Computed values

formula; symmetry; case; theory; remark; result
zinc tungstate; P2/c, No. 13; interstitial Zn (Zn_i), in the growth limit that most favours this defect; r2SCAN with HSE06 band edges; further charges may be stable; "charge-state +2 formation energy (EF at the VB maximum) -4.49 eV; charge-state +1 formation energy (EF at the VB maximum) -0.92 eV; charge-state 0 formation energy (EF at the VB maximum) 3.22 eV"
KMo2O2Cl7(010) slab; C2/c, No. 15; KCl3 termination above 2 Cl and O2Cl2; r2SCAN+U+rVV10; -; direction-averaged surface stress (tensile positive) 0.0 N/m
PbIn2S4 (lead indium sulfide); Pnma, No. 62; (001) surface plane, S termination above PbS; DFT (r2SCAN); -; surface energy 0.4 J/m²
zinc oxide; -; defect pair of interstitial Zn and Zn-site Ag (Zn_i–Ag_Zn); DFT (r2SCAN); -; Eb (isolated defects minus complex) for (Ag_Zn–Zn_i)[+] formed from Ag_Zn[-] + Zn_i[2+] 2.02 eV